BEEF-vdW predicts that tetragonal HfMn2Ga5 (space group I4/mmm, #139) (in the ferromagnetic phase) has an electronic DOS in a window of about ±0.4 eV centered on the Fermi energy of 0.431 states/eV per atom, a spin polarization near the Fermi level of -8.96 % and a max. atomic spin moment m_s of 2.669 μ_B.
HSE06 predicts that tetragonal Be2SnPbAs4 (space group I-4, #82) (pressurized to 3 GPa) has a volume strain ε_V of -4.085 %.